First-principles data

At the MACE-MPA-0+D3(BJ) (machine-learned potential) level, Lu2InSbO6 (space group #146) shows a formation energy of -2.70 eV per atom.
At the PET-MAD-S 1.6 (machine-learned potential) level, Na2Li2AgCl3Br2 (space group #44) shows a formation energy of -1.70 eV per atom.
At the revPBE level, K2AgVS4 (space group Fddd) (remark: doubtful: it includes the strain energy of another functional's geometry) shows a formation energy of -0.91 eV per atom.
According to vdW-DF-cx, SnCuO2 (space group #99) has a formation energy of -0.90 eV per atom.
According to rev-vdW-DF2, ZrMoSe2Te2 (space group #6) has a formation energy of -0.65 eV per atom.
According to PBEsol, TiV2WO10 (space group Pmn21) (remark: doubtful: it includes the strain energy of another functional's geometry) has a formation energy of -2.38 eV per atom.
At the LDA level, Na2NbSbO6 (space group R3) shows a formation energy of -2.30 eV per atom.
According to PET-MAD-S 1.6 (machine-learned potential), Hf3ZrN4 (space group Imm2) has a formation energy of -1.93 eV per atom.
According to rev-vdW-DF2, a 2D sheet of SnPt2S2Se4 (space group #5) (1 monolayer) has a formation energy of -0.35 eV per atom.
At the LDA level, a sheet of ScGaS3 (space group P3m1) (1 layer) shows a formation energy of -1.43 eV per atom.
Measurements on HfO2 (P21/c) find a formation enthalpy of -1113 kJ/mol (monoclinic, 298 K). According to PBE, monoclinic hafnium dioxide (space group #14) has a formation energy of -3.57 eV per atom.
According to MACE-MPA-0 (machine-learned potential), Ba2Sr2IrRhO8 (space group #38) has a formation energy of -2.05 eV per atom.
At the MACE-MPA-0 (machine-learned potential) level, TiSiN2O (space group Cm) shows a formation energy of -1.77 eV per atom.
According to PBE, Li2TaSbO6 (space group #148) has a formation energy of -2.19 eV per atom.
According to PET-MAD-S 1.6+D3(BJ) (machine-learned potential), CdHg4Te5 (space group R3m) has a formation energy of -0.26 eV per atom.
At the r2SCAN level, Al2TaVO8 (space group I-4) shows a formation energy of -2.85 eV per atom.